| Compound | Space group | System | Method | Result |
|---|---|---|---|---|
| h-BN | - | vanadium dopant on a boron site | DD-RSH-CAM | nearest-neighbor V-N distance (charge state -1) 1.94 Å; V dopant offset from the lattice site at q = -1 1.19 Å; nearest-neighbor V-N distance (charge state -2) 1.93 Å; V dopant offset from the lattice site at q = -2 1.12 Å |
| Al7BN8 | Cm | vanadium (V, which isn't a vacancy) on Al's site, an ordered alloy, on the 4b site with 4 N neighbours at a mean 1.90 Å | DFT (r2SCAN) | nearest-neighbor V-N distance (charge state +2) 1.76 Å; V dopant offset from the lattice site at q = +2 0.12 Å; nearest-neighbor V-N distance (charge state +1) 1.88 Å; V dopant offset from the lattice site at q = +1 0.07 Å; nearest-neighbor V-N distance (charge state 0) 1.93 Å; V dopant offset from the lattice site at q = 0 0.08 Å |
| wurtzite AlN | P63mc | vanadium (V, which isn't a vacancy) on Al's site | DD-RSH-CAM | nearest-neighbor V-N distance (charge state -1) 2.06 Å; V dopant offset from the lattice site at q = -1 0.07 Å |
| hexagonal GaN | - | vanadium dopant on a gallium site | DFT (r2SCAN) | nearest-neighbor V-N distance (charge state +2) 1.83 Å; V dopant offset from the lattice site at q = +2 0.02 Å; nearest-neighbor V-N distance (charge state +1) 1.90 Å; V dopant offset from the lattice site at q = +1 0.04 Å; nearest-neighbor V-N distance (charge state 0) 1.97 Å; V dopant offset from the lattice site at q = 0 0.05 Å |